First-principles data

| compound | space group | functional | volume [Å³/atom] |
|---|---|---|---|
| In$_{2}$Ga$_{2}$PAs$_{2}$Sb | Pmm2, no. 25 | DFT-LDA | 25.4 |